{"formula": "Ga₃BiSe₂Te₄", "sg": "R3m, No. 160", "case": "constrained to the BiSb₃Se₂Te₄ lattice", "xc": "rev-vdW-DF2", "mean nearest-neighbour distance [angstrom]": 2.873, "mean distance between the gallium site and the 6 closest atoms [angstrom]": 2.906}